First-principles data

## (100)-oriented Al$_2$Zr surface (Fd$\bar{3}$m, cubic)
DFT-r2SCAN results
surface energy γ: 1.84 J/m^2

## VAl$_2$Li$_2$O$_5$ (P$\bar{1}$, triclinic)
r2SCAN+U results
density: 3.90 g/cm³
energy above the convex hull of competing phases: 42 meV per atom

## Ta$_4$IrIn$_3$Bi$_7$TlO$_{28}$ (P1, triclinic)
DFT-HSE06 results
formation energy per atom: -1.75 eV per atom

## Sc5CoGa2 (Pbam), (100) surface
DFT-r2SCAN results
vacuum work function: 2.99 eV